compound  case  functional  remark  shortest edge of the pseudocubic cell [Å]  middle edge of the pseudocubic cell [Å]  longest edge of the pseudocubic cell [Å]
P21/c monoclinic phase of Hf0.5Zr0.5O2 with Y dopants at 12.5% of cation sites and charge-neutralizing O vacancies at 3.12% of sites  in-plane lattice fixed to the polar phase's (001) plane at +2% biaxial strain, most stable orientation of this phase, one Hf14Zr14Y4O62 special quasirandom structure  PBEsol  not checked against measurements  5.168  5.174  5.350